Simulation summary

When Cu5Au4Co [P3m1] is calculated with LAK (remark: doubtful: it includes the strain energy of another functional's geometry), the formation energy is 0.15 eV per atom.
We ran DFT-PBEsol on PbZnMg [P63/mmc] and found that its lowest optical phonon at the zone centre (negative if imaginary) is 21.48 cm⁻¹.
When chalcopyrite LiGaTe2 [I-42d] is calculated with DFT (LDA), the theoretical band gap is 1.65 eV. As measured, it has a band gap of 2.41 eV (chalcopyrite, single crystal, 298 K).
We ran HSE06+D3(BJ) on Sn3Ta2Se10 [P-3m1] and found that its density of states within about 0.4 eV of the Fermi level is 0.223 states/eV per atom.
We ran rSCAN on SiSn [P4122] (remark: doubtful: it includes the strain energy of another functional's geometry) and found that its formation energy is 0.17 eV per atom.
When ZnAs2Te [R3m] is calculated with PET-OMAD-S+D3(BJ) (machine-learned potential), the lowest optical phonon at the zone centre (negative if imaginary) is 54.58 cm⁻¹.
When AlPd6Te [P4/mmm] is calculated with PET-OMat-S (machine-learned potential), the bulk modulus is 128 GPa.
When CuZn3Au12 [Im-3m] is calculated with DFT-r2SCAN, the lattice constant a is 8.093 Å, the density is 16.44 g/cm³, the mean distance to the nearest neighbour is 2.855 Å, the shortest distance from Cu to its first shell of neighbours is 2.854 Å and the longest distance from Cu to its first shell of neighbours is 2.854 Å.
When sodium hexafluoroiridate(IV) (Na2IrF6) [P-31m] (at 15 GPa) is calculated with MS-B86bl, the net magnetic moment is 0.11 μB per atom.
When SrCaAu2Ga2 [P-3m1] is calculated with OFR2, the formation energy is -0.69 eV per atom.
When C10H6P4O4 [Fmmm] is calculated with HSE06+D3(BJ) (remark: doubtful: it includes the strain energy of another functional's geometry), the formation energy is -0.14 eV per atom.
We ran rMS-RPBEl on GaHgTiMg [Pmmm] and found that its theoretical band gap is 0.00 eV.
We ran HSE06+D3 on C2H12B2N2 [P21/c] (at 4 GPa) and found that its theoretical band gap is 7.63 eV.
We ran PET-OMat-S (machine-learned potential) on WHfSi [P-62m] and found that its bulk modulus is 192 GPa.
When YPo [R-3m] is calculated with DFT-PBEsol, the density of states within about 0.4 eV of the Fermi level is 0.669 states/eV per atom.
When W2Ca3N6 [I4/mmm] (+2% biaxial strain in the (001) plane, other dimensions held) is calculated with MVS, the density of states within about 0.4 eV of the Fermi level is 0.073 states/eV per atom.